{"compound": "AlTe", "space_group": "Fm-3m, #225", "method": "PBEsol", "average DOS within approximately ±0.2 eV of the Fermi level [states/eV per atom]": 0.437, "⟨vF⟩ [10⁵ m/s]": 10.01}
{"compound": "HfZrTiN2", "space_group": "R3m", "method": "r²SCAN", "average DOS within approximately ±0.2 eV of the Fermi level [states/eV per atom]": 0.341, "intraband plasma frequency ωp (isotropic average) [eV]": 3.224, "intraband plasma energy for polarisation parallel to the basal plane [eV]": 2.841, "Drude plasma energy ħω_p along the c axis [eV]": 3.879, "ρ × λ (directional average) [10⁻¹⁶ Ω m²]": 20.43, "basal-plane ρλ [10⁻¹⁶ Ω m²]": 24.56}
{"compound": "BaCa2Mg", "space_group": "Fm-3m, #225", "method": "SCAN", "average DOS within approximately ±0.2 eV of the Fermi level [states/eV per atom]": 0.659}
{"compound": "Mn2Fe3", "space_group": "C2/m, #12", "method": "rev-vdW-DF2", "average DOS within approximately ±0.2 eV of the Fermi level [states/eV per atom]": 1.461, "spin polarization near the Fermi level [%]": 45.24, "largest atomic spin magnetic moment [μ_B]": 1.995}
{"compound": "Ag4SrSb2", "space_group": "R-3m, #166", "method": "r²SCAN", "average DOS within approximately ±0.2 eV of the Fermi level [states/eV per atom]": 0.130}
{"compound": "HgCdSTe", "space_group": "R3m", "system": "on the lattice of HgZnSTe", "method": "PBEsol", "average DOS within approximately ±0.2 eV of the Fermi level [states/eV per atom]": 0.054}
{"compound": "BaPt2Cu3", "space_group": "P6/mmm, #191", "method": "LDA", "average DOS within approximately ±0.2 eV of the Fermi level [states/eV per atom]": 0.320}
{"compound": "CuAl7", "space_group": "Fmmm, #69", "method": "MS-PBEl", "average DOS within approximately ±0.2 eV of the Fermi level [states/eV per atom]": 0.337}
{"compound": "GeSi6C", "space_group": "R3m, #160", "method": "HSEsol", "average DOS within approximately ±0.2 eV of the Fermi level [states/eV per atom]": 0.022}
{"compound": "NiCu2", "space_group": "I4/mmm, #139", "method": "AM05", "average DOS within approximately ±0.2 eV of the Fermi level [states/eV per atom]": 0.656, "⟨vF⟩ [10⁵ m/s]": 4.502}
{"compound": "LaIrSb", "space_group": "P6_3/mmc, #194", "method": "HSE06", "average DOS within approximately ±0.2 eV of the Fermi level [states/eV per atom]": 0.884}
{"compound": "fluorite-type CoSi2", "space_group": "Fm-3m, #225", "system": "uniaxial strain ε = -3% along [111]", "experiment": "unstrained CoSi2 (Fm-3m): plasma energy = 5.8 eV (optical)", "method": "r²SCAN", "average DOS within approximately ±0.2 eV of the Fermi level [states/eV per atom]": 0.321, "⟨vF⟩ [10⁵ m/s]": 7.783, "intraband plasma frequency ωp (isotropic average) [eV]": 6.589, "intraband plasma energy for polarisation parallel to the basal plane [eV]": 6.563, "Drude plasma energy ħω_p along the c axis [eV]": 6.641, "ρ × λ (directional average) [10⁻¹⁶ Ω m²]": 9.277}